First-principles data

Crystal	Space group	Case	Functional	Degree of anharmonicity σ at 300 K from SCPH with a machine-learning interatomic potential, neglecting zero-point vibrations
C2CaCdN4	R-3m	temperature: 300	PET-OMAD, anharmonic (SCPH), on a structure that the potential relaxed and DFT didn't	0.27
Sr5As4	Cmce	temperature: 300	PET-OMAD, anharmonic (SCPH), on a structure that the potential relaxed and DFT didn't	0.24